| Compound | Space group | Case | Functional | Remark | Aluminum-27 nuclear quadrupole coupling eQV_zz/h [MHz] |
|---|---|---|---|---|---|
| wurtzite aluminum nitride | #186 | Mg–Si complex (MgAl–SiAl), charge +1, spin 1/2, about C1 symmetry, nucleus: Al with 4 N at 1.89 to 1.90 Å, 2.87 Å from the atom with the most spin | r2SCAN on HSE06 geometries | the sign means little, as η is near 1 | 1.23 |